First-principles data

ZrSn3SSe7 (P3m1, #156)
functional: optB88-vdW
min. optical phonon freq. at Γ (imag. as negative): 15.18 cm⁻¹

CaLiZrIn (F-43m, #216)
functional: r2SCAN
min. optical phonon freq. at Γ (imag. as negative): 124.3 cm⁻¹

FeIrNi (I4mm, #107)
functional: PBEsol
min. optical phonon freq. at Γ (imag. as negative): 148.5 cm⁻¹

ScCuSe2 (P-3m1, #164)
functional: MACE-MPA-0+D3(BJ) (machine-learned potential)
min. optical phonon freq. at Γ (imag. as negative): 64.19 cm⁻¹

LiHTe (P21/m, #11)
functional: r2SCAN
remark: doubtful: it relaxed to a cell whose proportions differ from the given one's by over 8%
min. optical phonon freq. at Γ (imag. as negative): -238.2 cm⁻¹

Zr3C2N (I4/mmm, #139)
functional: SevenNet-l3i5 (machine-learned potential)
min. optical phonon freq. at Γ (imag. as negative): 150.3 cm⁻¹

PdPt7Si4 (I-42m, #121)
functional: PBEsol
min. optical phonon freq. at Γ (imag. as negative): 82.97 cm⁻¹

InScCu2O2Te2 (P4mm, #99)
functional: PBEsol
min. optical phonon freq. at Γ (imag. as negative): 33.14 cm⁻¹

Ta3Cr (P4/mmm, #123)
functional: optPBE-vdW
min. optical phonon freq. at Γ (imag. as negative): 88.90 cm⁻¹

GaNbO4 (Pnc2)
functional: r2SCAN
min. optical phonon freq. at Γ (imag. as negative): 119.2 cm⁻¹
average κ_L at 300 K: 5.176 W/m·K
mean phonon thermal conductivity κ_ph at 300 K, excluding phonon-isotope scattering: 5.185 W/m·K

Mg2HgZnSe4 (R3m, #160)
functional: PBEsol
min. optical phonon freq. at Γ (imag. as negative): 21.47 cm⁻¹
average κ_L at 300 K: 2.404 W/m·K
300 K lattice thermal conductivity (LTC) transverse to the c axis: 3.189 W/m·K
mean phonon thermal conductivity κ_ph at 300 K, excluding phonon-isotope scattering: 2.468 W/m·K

Zr3S4Te2 (P-3m1, #164), -0.5% biaxial strain in the (0001) plane
functional: r2SCAN+rVV10
min. optical phonon freq. at Γ (imag. as negative): 19.48 cm⁻¹